Calculated properties

At the PBEsol+DMFT at 600 K with a fixed double counting, paramagnetic level, orthorhombic MnFe₃B₂ in Fmm2 (double counting: fixed, bands: pbesol, kelvin: 600) shows a band gap of the paramagnetic state from DMFT of 0.0 eV, a DMFT mass enhancement of 2.61, a DMFT-calculated electronic heat capacity coefficient per f.u. of 88.8 mJ/(mol K²), a long-lived local magnetic moment (DMFT) of 1.56 μ_B and an instantaneous local moment (DFT+DMFT) of 2.46 μ_B.
According to HSE, tetragonal BeB₂O₄ in I4̄2d has a calculated smallest direct gap of 9.90 eV.
At the r²SCAN level, Fe5B2P in I4/mcm shows a heat of formation of -0.30 eV atom⁻¹.
At the GGA-PBEsol level, YV6S8 in R-3 shows a modulus of elasticity in shear of 26 GPa and a Young's modulus (Y) of 72 GPa.
At the r²SCAN level, tetragonal Sr₃AuPO₂ in P4mm shows a heat of formation of -1.93 eV atom⁻¹.
At the r²SCAN level, NiPd3Te in I4/mmm shows a max. atomic moment of 1.16 μ_B, a net magnetization of 0.19 T, an absolute spin polarisation at the Fermi level of 35 % and an E(lowest non-FM order) − E(FM) of 6.9 meV per magnetic atom.
According to r²SCAN, tetragonal AuIn₃As₂Te₂ in P4̄2m has a modulus of elasticity in shear of 13 GPa and a Young's modulus (Y) of 34 GPa.
According to r2SCAN+U, tetragonal CaZn₃Fe₈O₁₆ in I4̄2d has a cell volume per atom of 11.1 A^3/atom.